ordered Zr0.5Ti0.5O2 (010) (P2_12_12), d_slab = 10.3 Å
functional: revPBE
CBM depth below vacuum: 3.75 eV

ordered Hf0.5Ti0.5O2 (001) (P2/c), d_slab = 10.1 Å
functional: PBEsol
CBM depth below vacuum: 3.80 eV

rhombohedral molybdenum disulfide, free-standing 2D crystal, 2 layers thick
functional: HSE06@PBE
remark: doubtful
CBM depth below vacuum: 3.93 eV
lab value: MoS2 (P63/mmc): electron affinity 4 eV

BiSbI5Br, free-standing 2D crystal
functional: PBE
remark: doubtful
CBM depth below vacuum: 4.11 eV

Si2N2O (Cmc21), (010) surface, 5.5 Å film
functional: PBE
CBM depth below vacuum: 3.73 eV

3R-MoSSe (R3m), sheet, 4 layers
functional: HSE03
remark: doubtful: the step to a band edge, which was taken from another method's bands, may not hold here
CBM depth below vacuum: 3.53 eV

ordered Cd0.4Zn0.6S (11-20) (R3m), d_slab = 3.9 Å
functional: AM05
CBM depth below vacuum: 3.28 eV

NaLiSiH6 (F-43m), (110) surface, 7.5 Å film
functional: PBE
CBM depth below vacuum: 2.95 eV

AgAuS (Cmcm), (100) surface, 4.5 Å film
functional: WC
CBM depth below vacuum: 2.79 eV

SnGeSe2 (Pmc21), sheet, 1 layer
functional: rev-vdW-DF2
remark: doubtful
CBM depth below vacuum: 3.45 eV

K4PtNiH4 (110) (P4/mmm), d_slab = 11.4 Å
functional: PBEsol
CBM depth below vacuum: 2.10 eV

HgZnSe2 (P63mc), (10-10) surface, 7.2 Å film
functional: r2SCAN+D3(BJ)
CBM depth below vacuum: 4.52 eV